Calculated properties

According to LDA, Sn4HfGe3N8 [Pm, monoclinic] has an electron band mass of 0.45 m₀. According to AM05, Rb2N2O3S3 [Pm, monoclinic] has an electron band mass of 1.25 m₀. According to optB88-vdW, ordered K0.5Rb0.5Mg2AsS [C222, orthorhombic] has an electron band mass of 0.16 m₀. At the PBE+D3(BJ) level, Zn3Ga2GeO8 [Cm, monoclinic] shows an electron band mass of 0.18 m₀. According to mBJ, ordered Cd0.25Zn0.75O [Pm, monoclinic] has an electron band mass of 0.31 m₀. According to PBE, Al2Ga2PAs2Sb [Cm] has an electron band mass of 0.10 m₀. According to PBEsol, InGaAlN3 [P2_1, monoclinic] has an electron band mass of 0.18 m₀. According to PBE, ordered Mg0.5Zn0.5SiO3 [R3, rhombohedral] has an electron band mass of 0.38 m₀. According to PBE, ordered Sn0.0625Ge0.0625Si0.875 [Amm2, orthorhombic] has an electron band mass of 0.28 m₀. At the PBEsol level, zincblende magnesium selenide shows an electron band mass of 0.19 m₀. According to PBE+D3(BJ), ordered Sn0.5Si0.5O2 [P2_1, monoclinic] has an electron band mass of 0.53 m₀. At the LAK level, InScAlN3 [Cm, monoclinic] shows an electron band mass of 0.27 m₀. According to PBE, LaCu2InO4 [C2/m, monoclinic] has an electron band mass of 0.52 m₀. At the PBE level, ScAlSi2O7 [C2, monoclinic] shows an electron band mass of 1.72 m₀. At the GFN1-xTB (tight binding) level, AlB3N2P2 [P2_1/m, monoclinic] shows an electron band mass of 1.46 m₀. At the PBE+D3(BJ) level, Cs4Ag3AuO4 [Fmm2, orthorhombic] shows an electron band mass of 0.46 m₀. According to PBE+D3(BJ), ordered Hf0.5Zr0.5Br4 [P2, monoclinic] (remark: doubtful) has an electron band mass of 5.11 m₀. At the PBEsol+U level, NaBiZrTiO6 [Cm] shows an electron band mass of 1.73 m₀. According to SCAN, MoW2S6 [Cm, monoclinic] (remark: doubtful) has an electron band mass of 0.51 m₀. At the PBE+D3(BJ) level, a 2D sheet of 3R-tungsten disulphide (2-layer stack) shows an electron band mass of 0.65 m₀. According to PBE, ordered In0.25Ga0.25Al0.5Sb [I-42m, tetragonal] has an electron band mass of 0.03 m₀. At the PBEsol level, ordered Ba2Hf0.5Zr0.5PbO6 [I4/mmm, tetragonal] shows an electron band mass of 0.20 m₀. According to AM05, ordered Na1.25Li0.75O [P-43m, cubic] has an electron band mass of 0.42 m₀. At the r2SCAN level, ordered Cd0.25Hg0.25Mg0.375Zn0.125Se [Cm, monoclinic] shows an electron band mass of 0.12 m₀.